First-principles data

Zn₂PBr [I4̄2d, tetragonal], neutral vacant Br site (Va_{Br}), 32-atom cell | r2SCAN+rVV10 (remark: doubtful) | net spin magnetic moment per cell: 0.111 Bohr magnetons | largest atomic spin magnetic moment: 0.003 Bohr magnetons
magnesia (MgO), Se at the Mg position (Se_{Mg}), 1 in 27 | DFT (PBEsol) | net spin magnetic moment per cell: 2 Bohr magnetons | largest atomic spin magnetic moment: 0.651 Bohr magnetons
MgCu₂SiS₄ [Pmn2₁, orthorhombic], Ti at the Cu position (Ti_{Cu}), 1 in 8 | DFT (PBEsol) | net spin magnetic moment per cell: 2.962 Bohr magnetons | largest atomic spin magnetic moment: 1.489 Bohr magnetons
NaLi₂BiBr₆ [R3, rhombohedral], neutral vacant Br site (Va_{Br}) (site 2 of 2), 40-atom cell | LAK | net spin magnetic moment per cell: 1 Bohr magnetons | largest atomic spin magnetic moment: 0.560 Bohr magnetons
lithia (Li₂O) [Fm3̄m, cubic], Sn at the Li position (Sn_{Li}), 1 in 16 | DFT-LDA (remark: doubtful: the moment doesn't fit the electron count, so bands are partly filled on this k-mesh) | net spin magnetic moment per cell: 0.779 Bohr magnetons | largest atomic spin magnetic moment: 0.167 Bohr magnetons
CaPb₂O₂Cl₂, neutral vacant Cl site (Va_{Cl}) in a sheet, 35-atom cell | DFT (PBEsol) (remark: doubtful: the moment doesn't fit the electron count, so bands are partly filled on this k-mesh) | net spin magnetic moment per cell: 0.504 Bohr magnetons | largest atomic spin magnetic moment: 0.010 Bohr magnetons
NaAgC₂N₂ [R3̄m, rhombohedral], Hg at the Ag position (Hg_{Ag}), 1 in 4 | MN15-L (remark: doubtful) | net spin magnetic moment per cell: 1 Bohr magnetons
zinc telluride (ZnTe), Sc at the Zn position (Sc_{Zn}), 1 in 16 | TASK | net spin magnetic moment per cell: 0.993 Bohr magnetons | largest atomic spin magnetic moment: 0.706 Bohr magnetons
ordered Ga₀.₇₅Al₀.₂₅P [P3m1, trigonal], Pb at the Al position (Pb_{Al}) (site 1 of 2), 1 in 6 | HSE06 hybrid DFT (remark: doubtful) | net spin magnetic moment per cell: 0.500 Bohr magnetons | largest atomic spin magnetic moment: 0.062 Bohr magnetons
KH₃Cu₂P₂O₈F₂ [C2/m, monoclinic], neutral vacant O site (Va_{O}) (site 2 of 3), 36-atom cell | r2SCAN meta-GGA | net spin magnetic moment per cell: 4 Bohr magnetons | largest atomic spin magnetic moment: 0.731 Bohr magnetons
zinc metagermanate ilmenite, Cr at the Zn position (Cr_{Zn}), 1 in 8 | r2SCAN meta-GGA (remark: doubtful: the k-mesh, or the interpolation on it, may be too coarse) | net spin magnetic moment per cell: 3.926 Bohr magnetons
neptunium hexaboride (NpB₆) [P4/mmm, tetragonal], neutral vacant B site (Va_{B}) (site 1 of 2), 28-atom cell | DFT (PBEsol) (remark: doubtful) | net spin magnetic moment per cell: 0.000 Bohr magnetons | largest atomic spin magnetic moment: 3.322 Bohr magnetons
ordered K₀.₅Li₀.₅CuCl₂ [I222, orthorhombic], neutral vacant Cl site (Va_{Cl}), 32-atom cell | r2SCAN meta-GGA | net spin magnetic moment per cell: 1 Bohr magnetons
LaTaN2O [P21/m], C substituting for N (4-fold site), 1 in 12 | r2SCAN meta-GGA | net spin magnetic moment per cell: 1 Bohr magnetons | largest atomic spin magnetic moment: 0.475 Bohr magnetons
In₂AlP₃ [C222, orthorhombic], neutral vacant P site (Va_{P}) (next to 1 Al and 3 In), 24-atom cell | r2SCAN meta-GGA (remark: doubtful: the moment doesn't fit the electron count, so bands are partly filled on this k-mesh) | net spin magnetic moment per cell: 0.776 Bohr magnetons | largest atomic spin magnetic moment: 0.087 Bohr magnetons
YAM (yttrium aluminum monoclinic), neutral vacant Y site (Va_{Y}) (site 4 of 4), 60-atom cell | DFT (PBEsol) | net spin magnetic moment per cell: 3 Bohr magnetons | largest atomic spin magnetic moment: 0.580 Bohr magnetons
ordered ScSBr₀.₅I₀.₅ [Pmm2, orthorhombic], Se at the Br position (Se_{Br}), 1 in 4 | DFT-LDA | net spin magnetic moment per cell: 0.991 Bohr magnetons | largest atomic spin magnetic moment: 0.694 Bohr magnetons
AgPb₂ClBr₄ [C2/m, monoclinic], Bi at the Pb position (Bi_{Pb}), 1 in 6 | r2SCAN meta-GGA | net spin magnetic moment per cell: 1 Bohr magnetons | largest atomic spin magnetic moment: 0.439 Bohr magnetons
α-lead(IV) oxide, Fe at the Pb position (Fe_{Pb}), 1 in 8 | r2SCAN+rVV10 | net spin magnetic moment per cell: 3.969 Bohr magnetons | largest atomic spin magnetic moment: 3.185 Bohr magnetons
ordered Ga₀.₇₅Al₀.₂₅N [Pmm2, orthorhombic], neutral vacant Ga site (Va_{Ga}) (site 1 of 2), 32-atom cell | DFT (PBEsol) | net spin magnetic moment per cell: 3 Bohr magnetons | largest atomic spin magnetic moment: 0.512 Bohr magnetons
NaScIn₂Cl₆ [R3, rhombohedral], neutral vacant In site (Va_{In}) (site 1 of 2), 30-atom cell | TASK | net spin magnetic moment per cell: 1 Bohr magnetons | largest atomic spin magnetic moment: 0.449 Bohr magnetons
delafossite YCuO2 [R-3m], Nb substituting for Cu, 14.3% Nb | DD-RSH-CAM | net spin magnetic moment per cell: 2 Bohr magnetons
K2NaIrCl6 [I4/m], neutral K vacancy, 30-atom cell | r2SCAN meta-GGA | net spin magnetic moment per cell: 1 Bohr magnetons | largest atomic spin magnetic moment: 0.299 Bohr magnetons
Ba₂RuO₂Se₂ [C2/m, monoclinic], As at the Se position (As_{Se}), 12.5% As | r2SCAN+rVV10 | net spin magnetic moment per cell: 7 Bohr magnetons | largest atomic spin magnetic moment: 1.239 Bohr magnetons